With PBEsol on HSE06 geometries, we obtain for a Mg-on-Hf substitution paired with a Ta-on-Hf substitution (Mg(Hf)–Ta(Hf)) in polar orthorhombic HfO2 (Pca2_1) (charge 0, spin 1/2, about C1 symmetry, nucleus: Ta with 7 O at 1.86 to 2.22 Å, part of the defect, 3.49 Å from the atom with the most spin) (remark: transition-metal guests' couplings missed their lab check; this charge is never the stable one; the electron may be partly the host's own; the isotropic part lacks core polarization) a dipolar hyperfine coupling constant of ¹⁸¹Ta (T in A∥ = a_iso + 2T) of 0.11 MHz.